Calculations on B1 CaO with 4 substitutional Ba on the Ca sublattice per 16-formula-unit supercell (one SQS supercell relaxed to zero stress, P1 symmetry, pseudocubic a ≤ b ≤ c) with GGA-PBEsol (remark: not checked against measurements; includes local shifts around the defects) yield a site-averaged Ca polar displacement δa of 0.006 Å, a mean Ca polar displacement along the b axis of 0.048 Å, a mean polar displacement Δ_Ca along c of 0.085 Å and an ionic dipole moment per unit volume from formal charges of 11.4 μC cm⁻².